When Sr4Zn2SbAsBi2 (Cm) is calculated with PET-OMat-S (machine-learned potential) (remark: doubtful: the cell and its end members may not have kept one structure), the energy of mixing from Sr2ZnAsBi and Sr2ZnSbBi in the Cmc21 structure is 6.212 meV/atom.